monoclinic bismuth diselenide (BiSe₂) (space group C2/m), 2D sheet, 1 layer; HSE06+D3; cleaving energy 0.32 J/m²